DFT results

When a Hf atom (bonded to 7 O at 2.01 to 2.23 Å; 3.4 Å from the defect's centre; 3.7 Å into the monoclinic HfO2(010) from the electrode's outer plane) at La on Hf's site (3.0 Å into the monoclinic HfO2(010) from the electrode's outer plane) in a stack of monoclinic HfO2(010) between TiN(001) electrodes with 7.5 more O per nm² is calculated with LAK ΔSCF on r2SCAN geometries (remark: atoms' shifts narrowly missed their lab check; one small model of the interface; includes a wider rearrangement of the stack; the oxide's binding energies are probably too high), the Hf 4f binding energy relative to gas-phase HfF$_{4}$ (solid referenced to the Fermi level, gas to the vacuum level) is -9.38 eV.